Simulation summary

r2SCAN+rVV10 gives Ba4SbP in C2/c an electrons per atom (filled shells, Ba 5p) of 6.0, a band centre from the valence band top (filled shells, Ba 5p) of -14.50 eV, an electrons per atom (filled shells, Sb 5s) of 1.8, a band centre from the valence band top (filled shells, Sb 5s) of -8.90 eV, an electrons per atom (filled shells, Sb 5p) of 4.9 and a band centre from the valence band top (filled shells, Sb 5p) of -2.15 eV.